trigonal Y$_3$MgTl$_2$ [P-3m1] by WC => density of states within about 0.4 eV of the Fermi level 0.656 states/eV per atom, energy of mixing from YTl and YMg in the Pm-3m structure -59.26 meV/atom
orthorhombic SnW$_3$O$_8$ [Immm] by PBEsol => density of states within about 0.4 eV of the Fermi level 0.431 states/eV per atom, shear modulus (Hill average) 91.12 GPa, Young's modulus (Hill average) 242.1 GPa, highest zone-centre vibration of the computed cell 816.2 cm⁻¹, Poisson's ratio (Hill average) 0.328, longitudinal speed of sound in a polycrystal 6.103 km/s